[transition-state theory on optB88-vdW//r2SCAN+rVV10] bare (0001) face of cobalt, reaction Ru(tmm)(CO)3 → C7H5O3Ru* + H* (by C-H scission; Ru(tmm)(CO)3 = tricarbonyl(trimethylenemethane)ruthenium) at a full inhibitor layer of butanal (bound by butanal → C4H7O* + ½ H2; 6.1 per nm²), less one molecule per cell,, 1.47 nm² cell, gas at 10 Pa (remark: not checked against measurements; an unconfirmed saddle; the inhibitors move aside, over an unknown barrier; the reference layer relaxed to a lower form; the top may be a constrained point on the way into the layer; with estimated vibrations): Arrhenius activation energy at 250 °C, relative to the adsorbed state = 1.89 eV, log10 k_fwd (k_fwd in s⁻¹, adsorbed reactant) at 250 °C = -6.0, log10 of the reverse rate constant in s⁻¹ at 250 °C = 8.7, log10 of the reactive sticking coefficient at 250 °C = -19.8